When Ba2ZrRuO6 (Fm-3m) is calculated with HSE06, the calculated band gap is 0.9 eV.